Simulation summary

AuCuSn2 in Pnnm, (001) surface, 8.6 Å film | DFT-LDA (remark: doubtful: it includes the strain energy of another functional's geometry) | surface energy: 1.14 J/m2
MoSSe, nanosheet | GGA-PBE | ionization energy: 5.55 eV
Cs2Pb2Br3Cl3 in Fmmm | GGA-PBEsol | mean distance from Cl to its 2 nearest neighbours: 2.802 Å
AlGa₂In₂N₆Sc in #8 | GGA-PBEsol | mean distance from Ga to its 4 nearest neighbours: 1.977 Å | mean distance from Sc to its 4 nearest neighbours: 2.062 Å
AlAs₃Ga₂In₃P₃(010) slab in #8, thickness t = 18.3 Å | GGA-PBEsol | ionization energy: 4.87 eV
ordered Hg₀.₂Mg₀.₈S in #8, P_S center (site 2 of 5), site fraction 1/15 | GGA-PBEsol (remark: doubtful: the moment doesn't fit the electron count, so bands are partly filled on this k-mesh) | net spin moment of the cell: 0.556 μB | largest spin moment on one atom: 0.095 μB
Mo(001) slab in #229, thickness t = 11.0 Å | WC | density of states within about 0.2 eV of the Fermi level: 0.963 states/eV per atom
Si₂TiW in #44, neutral Va_W center, 32 atoms per supercell | GGA-PBEsol | density of states within about 0.4 eV of the Fermi level: 0.520 states/eV per atom
ordered W₀.₇₅Mo₀.₂₅Se₁.₂₅Te₀.₇₅ in #156, neutral Te_W center (site 2 of 3), 36 atoms per supercell, pure elements as reference | rev-vdW-DF2 | defect formation energy: 3.23 eV
O₄TiW(010) slab in #65, thickness t = 13.7 Å | optB88-vdW | density of states within about 0.2 eV of the Fermi level: 0.717 states/eV per atom
ordered CdSe₀.₂Te₀.₈(010) slab in #160, thickness t = 4.6 Å | GGA-PBE | electron affinity: 3.56 eV
CdHfCl6 in R3 | PBE+D3(BJ) | elastic constant C33: 21.01 GPa | elastic constant C44: 4.80 GPa | Poisson's ratio (Hill average): 0.282